K2HfF6 (space group C2/c), CB electrons
functional: r2SCAN + SOC
remark: The electrons are so heavy that they may hop rather than move in bands, which the calculation assumes
maximum PF/τ at room temperature: 7.6 ×10¹⁰ W/(m K² s)
maximum PF/τ at 600 K: 10 ×10¹⁰ W/(m K² s)
maximum PF/τ at 900 K: 9.4 ×10¹⁰ W/(m K² s)